Simulation summary

wurtzite SiGe (P63mc), +2.4% biaxial strain in the (0001) plane | DFT (PBEsol) | average volume per atom: 22.3 Å³ per atom
Bi2Os2O7 (Fd-3m) | HSE06 hybrid DFT | calculated electronic band gap: 0.00 eV